DFT results

According to DFT-r2SCAN, a N substitutional on O in polar orthorhombic HfO$_{2}$ (space group #29) (on the O site with 4 Hf neighbours at a mean 2.18 Å, net spin 0 μB at charge +5 and 1 μB at charge +4, in a metastable form at charge +4) (remark: it has rearranged away from the named sites; one charge is never the lowest (negative U); an unsure charge correction; a lower structure may be missing; such values missed their lab check) has a relaxation energy (charge +4, from the geometry of charge +5) of 4.07 eV. At the r2SCAN ΔSCF on r2SCAN+rVV10 geometries level, a Cl atom (in Cl3Ti; bonded to Ti; one of 3 alike) of the adsorbed product of the step O-H* + TiCl4 → O-TiCl3* + HCl on TiN(111) covered by 2/3 ML O + 1/3 ML OH, both on the N sites that continue the bulk lattice (coverage 1.08 per nm²) (remark: its lab check passed, but had no case like this; an idealized termination; the product may have lower forms) shows a core-level Cl 2p3/2 binding energy (from the Fermi level, calibrated to one measured line) of 197.92 eV. According to harmonic transition-state theory on rev-vdW-DF2, the reaction Ni(tmeda)Cl2* → Ni(CH3N(CH2)CH2CH2N(CH3)CH3)Cl2* + H* on Ni/Si-terminated NiSi(111) precovered with 2.6 N(CH3)2 per nm² (1.54 nm² cell, tmeda: tetramethylethylenediamine) (remark: this method missed its lab check on clean surfaces' barriers; the barrier may be too low, as DFT didn't follow the whole path; may be too fast, as any rise to the separated fragments isn't counted) has a log10 of the reaction probability per collision from the gas (300 °C, if the layer doesn't block it) of -6.1. According to r2SCAN + T-matrix and Boltzmann transport, a Co substitutional on Zn in zinc indium gallium oxide ZnInGaO$_{4}$ (space group #160) (ordered model, neutral, 3 unpaired electrons, 1e20 defects/cm³) (remark: this method missed its lab check; leaves out scattering by the defect's spin or reorientation; the real, disordered material conducts heat much less well) has a mean phonon-defect scattering rate (0.5 THz) of 0.00041 ns⁻¹, a mean phonon-defect scattering rate (1 THz) of 0.0074 ns⁻¹, a mean phonon-defect scattering rate (1.5 THz) of 0.047 ns⁻¹, a mean phonon-defect scattering rate (2 THz) of 0.17 ns⁻¹, a mean phonon-defect scattering rate (3 THz) of 6.3 ns⁻¹ and a mean phonon-defect scattering rate (4 THz) of 4.4 ns⁻¹. At the DFT-HSE06 level, interstitial Mg in α-SnO (space group P4/nmm) (remark: an unsure finite-size correction; a lower state may be missing; a less sure level; a charge may not be stable; this method missed its lab check) shows a transition level below conduction band (+2/+1) of 0.10 eV and a transition level below conduction band (+1/0) of 0.03 eV. At the r2SCAN molecular dynamics level, the recoil ejection of Mo from the surface of Mo(110), with half a layer of O in threefold hollows (2×1) (kick along the outward normal to the Mo atom, which has 10 Mo-Mo and 2 Mo-O bonds to the surface and lies 1.12 Å below the highest atom, 1.12 nm² cell at 0 K, one trajectory after a recoil of 11.75 eV) shows a force pulling the Mo back (at 10.6 fs) of 4.86 eV/Å, a force pulling the Mo back (at 23.12 fs) of 2.45 eV/Å, a force pulling the Mo back (at 36.78 fs) of 2.29 eV/Å, a force pulling the Mo back (at 49.12 fs) of 2.83 eV/Å, a force pulling the Mo back (at 65.78 fs) of 2.65 eV/Å and a force pulling the Mo back (at 83.78 fs) of 2.49 eV/Å. At the DFT-HSE06 level, a Si dangling bond (backed by three O) with As in place of the Si near the interface of SiO2 on Si0.75Ge0.25(001) strained to Si (3.6 Å into the amorphous SiO2 from interface 2) (remark: one site in one model; shallow levels aren't counted) shows a stable charge across the gap of Si0.75Ge0.25 of 0.00 e. According to PBEsol on HSE06 geometries, the Si vacancy in HfSiO$_{4}$ (space group #141) (charge +2, spin 2, about Cs symmetry, nucleus: Hf with 8 O at 2.06 to 2.30 Å, 4.68 Å from the atom with the most spin) (remark: a lower, rearranged state exists; the state is in doubt; the isotropic part lacks core polarization) has an isotropic ¹⁷⁷Hf hyperfine coupling a of -5.47 MHz and an axial ¹⁷⁷Hf hyperfine coupling b (A∥ = a + 2b) of 0.55 MHz. According to RPBE ΔSCF on r2SCAN+rVV10 geometries, a surface Ru atom (bonded to 9 Ru, and to Br of the adsorbate; 1.2 Å below the adsorbate-free surface's top heavy atom; one of 2 alike) beside reacted TiBr4 (split into Br3Ti (on O and Ru) and Br (on Ru)) on (2×2)-O_hcp/Ru(0001) at θ_O = 0.25 (coverage 0.99 per nm²) (remark: its lab check passed, but had no case like this; other products may be lower) has a core-level Ru 3d5/2 binding energy (from the Fermi level, calibrated to one measured line) of 279.60 eV and a core-level Ru 3d5/2 binding-energy shift (relative to the substrate's own line) of -0.40 eV. According to DFT-PBEsol, Ni (space group #225) (in shear on (110) along [001], other stresses relaxed) has a strain energy (at 1.4% shear strain) of 1.0 meV/atom, a strain energy (at 3.5% shear strain) of 6.0 meV/atom, a strain energy (at 7% shear strain) of 23.7 meV/atom, a strain energy (at 10.5% shear strain) of 52.4 meV/atom and a strain energy (at 14% shear strain) of 91.3 meV/atom. At the rev-vdW-DF2 level, CH$_{3}$OH(ad) → CH$_{3}$O(ad) + H(ad) on EtCp/Rh(111) (EtCp precoverage 1.9 × 10¹⁴ cm⁻²) (1.57 nm² cell) (remark: this method missed its lab check on clean surfaces' barriers) shows an activation barrier from the adsorbed reactant of 0.75 eV and a reverse activation barrier from the separately adsorbed products of 0.81 eV. According to transition-state theory on HSE06-D3(BJ)//r2SCAN+rVV10 with a ωB97M-V cluster correction, the reaction Si-H* + WF6 → Si-WF5* + HF (ligand exchange on a hydrogen-ended surface) on 4H-SiC(0001) with one H adatom on each top-layer Si (0.98 nm² cell) (remark: not checked against measurements; a lower path may exist; on the hexagonally stacked one of this polytype's two terraces) has a log10 of the rate constant of crossing the barrier in s⁻¹ (from the adsorbed state, 300 °C) of -16.3 and a log10 of the rate constant of crossing the barrier in s⁻¹ (from the adsorbed state, 400 °C) of -12.0. At the HSE06 + one-dimensional multiphonon theory level, a Cd substitutional on Zr in monoclinic ZrO$_{2}$ (space group #14) (net spin 2 μB at charge +2 and 1 μB at charge +1) (remark: the same atoms are lower as another defect; the carrier changes its orbital on the way; the host also self-traps holes; from an extrapolated curve; such values missed their lab check badly, and real capture can be far faster) shows a direct multiphonon capture cross-section at 300 K (hole capture at charge +1) of 3.4e-19 cm², a direct multiphonon capture cross-section at 150 K (hole capture at charge +1) of 7.1e-21 cm², a direct multiphonon capture cross-section at 450 K (hole capture at charge +1) of 2.2e-18 cm², a direct multiphonon capture coefficient at 300 K (hole capture at charge +1) of 2.2e-12 cm³/s and an activation energy of the capture cross-section near 300 K (hole capture at charge +1) of 0.13 eV. According to ωB97X-D3(BJ), the gas-phase protolysis NbH3Cp2 + N2H4 → NbH3(NH2NH)Cp + CpH has a Nb-C distance (reacting bond in the first reactant) of 2.37 Å, a Nb-C Mayer bond order (reacting bond in the first reactant) of 2.02, a Hirshfeld charge on the Nb in the first reactant of 0.41 e, a H-N distance (reacting bond in the second reactant) of 1.02 Å and a H-N Mayer bond order (reacting bond in the second reactant) of 0.99. At the LAK on r2SCAN geometries level, a Ga atom (bonded to 4 O; 3.86 Å from the defect) at interstitial H (charge -1; as H on metal; nearest metals Zn at 1.7 Å, Ga at 1.8 Å, Zn at 3.1 Å, Zn at 3.2 Å and Ga at 3.2 Å) in amorphous gallium zinc oxide with an atomic Ga:Zn ratio of 1:1 (remark: such values missed their lab check; a learned potential made the glass; usually not the lowest form at this charge) shows a quadrupole coupling C_Q of ⁷¹Ga of -24.2 MHz. According to DFT-HSE06, a Rh substitutional on Al in α-Al$_{2}$O$_{3}$ (charge -1, spin 1/2, about C1 symmetry, nucleus: O with 3 Al at 1.77 to 1.89 Å and 1 Rh at 2.16 Å, 2.16 Å from the atom with the most spin) has an isotropic ¹⁷O hyperfine coupling a of -76.7 MHz, an axial ¹⁷O hyperfine coupling b (A∥ = a + 2b) of -14.0 MHz, a quadrupole coupling eQVzz/h of ¹⁷O of 2.17 MHz, a field-gradient asymmetry η of 0.57, a net spin on the atom (in its Voronoi cell) of 0.082 electrons and a net s spin on the atom (in its PAW sphere) of 0.009 electrons. According to BEEF-vdW on rescaled rev-vdW-DF2 geometries, Br_Ni in NiAl(100) (Al-terminated, site depth 4.3 Å) (remark: the same calculation in rev-vdW-DF2 missed its lab check on pure metals; the clean slab may be magnetic; run without spin, though it may be magnetic) has a substitution energy (Br taken from gaseous HBr minus ½ H2, Ni returned to ferromagnetic solid Ni) of 4.98 eV. According to DFT-PBEsol, the antipolar Pbca phase of ZrO$_{2}$ with 12.5% Ti substitution on the cation sublattice (clamped to the polar phase's (001) plane at 0% biaxial strain, in its own lowest orientation, one quasi-random Zr28Ti4O64 cell) (remark: not checked against measurements) has a shortest edge of the pseudocubic cell of 4.978 Å, a middle edge of the pseudocubic cell of 5.007 Å and a longest edge of the pseudocubic cell of 5.241 Å. At the DFT-PBEsol level, the band of the bend of SiH bonded to three Si (8 modes per cell) at the reacting site after the step SnCl4(g) → SnCl3* + Cl* (at two bonded surface atoms (bare Si and bare Si)) on otherwise H-covered Si(110) (1.3 nm² cell) (remark: the product may have lower forms) shows a harmonic wavenumber (intensity-weighted mean) of 587 cm-1. At the r2SCAN+rVV10 level, a C atom (in C6H12NSi2; bonded to 3 H and Si; C-Si 1.87 Å; one of 2 alike) of reacted SiMe3(NHSiMe3) (split into C6H12NSi2 (on Ti) and 7 × H (on Ti)) on bare Ti(0001) surface (coverage 0.84 per nm²) (remark: other products may be lower) shows a bond length C-H of 1.09 Å and a height above the adsorbate-free surface's top heavy atom of 4.1 Å. According to LAK with a full core hole on r2SCAN geometries, an O atom (neighbours Ga at 1.85 Å (which has 4 O), Ga at 1.85 Å (4 O), In at 2.31 Å (5 O); 2.44 Å from the defect) at an O vacancy (charge 0; the missing O was bonded to 2 In and 2 Ga; nearest metals In at 1.9 Å, Ga at 2.1 Å, Ga at 2.2 Å, In at 2.4 Å and Zn at 2.9 Å) in amorphous In-Ga-Zn oxide (In:Ga:Zn = 2:1:2) (1 eV broadening, energy scale calibrated to ZnO's measured peak) (remark: such values missed their lab check; a learned potential made the glass; it may ionize in a larger cell) has an onset of the O K-edge absorption (where the cross-section reaches 0.25 Mb) of 531.58 eV, a centroid of the O K-edge absorption (over 528 to 548 eV) of 538.62 eV, a peak energy of the O K-edge absorption (1st of 3 peaks) of 533.1 eV, a peak energy of the O K-edge absorption (2nd of 3 peaks) of 543.3 eV and a peak energy of the O K-edge absorption (3rd of 3 peaks) of 546.1 eV. At the HSE06-D3(BJ)//r2SCAN+rVV10 with a ωB97M-V cluster correction level, the etch step (*N)2SiF2 + H2O(g) → (*N)SiF2(OH) + *NH (H2O breaking the Si-N back bond; once the site has reacted with 1 HF) on β-Si$_{3}$N$_{4}$(10$\bar{1}$0) with a mixed termination of 4.5 NH$_{2}$ nm⁻² and 4.5 NH nm⁻² (1.32 nm² cell) (remark: r2SCAN+rVV10 missed its lab check on barriers; a lower path may exist) shows an activation barrier (from the adsorbed state) of 2.15 eV, a transition-state energy (relative to the separated reactants) of 1.47 eV and a reverse barrier of 1.85 eV. According to ωB97X-D3(BJ), the transition state of the gas-phase protolysis Rh(hfac)(CO)2 + CH3CH(CH3)OH → Rh(CH3CH(CH3)O)(CO)2 + Hhfac (singlet path; Hhfac: hexafluoroacetylacetone (enol), hfac: hexafluoroacetylacetonate) has a H-O distance (forming bond) of 1.72 Å and a H-O Mayer bond order (forming bond) of 0.11. According to optB88-vdW//rev-vdW-DF2, the reaction Ir(CH3C(O)CHC(CH2)O)(C2H4)2* → Ir(C2H4)2* + CH3C(O)CHC(CH2)O* on Ir(100) (remark: the same calculation in rev-vdW-DF2 missed its lab check; a bond is so stretched that an adsorbate may be little more than its pieces; the barrier may be too low, as DFT didn't follow the whole path) has an activation barrier from the adsorbed reactant of 0.22 eV.